A C atom (bonded to 2 H, N and C; C-N 1.49 Å, C-C 1.52 Å) of intact adsorbed Hf(NEtMe)4 on α-cristobalite SiO2(101) with 4.9 F per nm² (coverage 0.61 per nm²) was studied in r2SCAN ΔSCF on r2SCAN+rVV10 geometries (remark: its lab check passed, but had no case like this), where its core-level C 1s binding energy (from the vacuum level of the adsorbate-free surface, calibrated to one measured line) equals 291.88 eV.
Within HSE06 on r2SCAN geometries, interstitial H at the perfect screw dislocation in InP (F-43m, #216) (Burgers vector 1/2⟨110⟩, line along ⟨110⟩, core structure: glide set, reconstructed with a double period, one defect per 16.7 Å of line) (remark: not checked against measurements) is found to have a most stable charge state (at the core, Fermi level at mid-gap) of 1 e, a most stable charge state (in the bulk, Fermi level at mid-gap) of 1 e, a transition level above the bulk valence band (+1/-1, at the core) of 1.04 eV and a transition level above the bulk valence band (+1/-1, in the bulk) of 1.33 eV.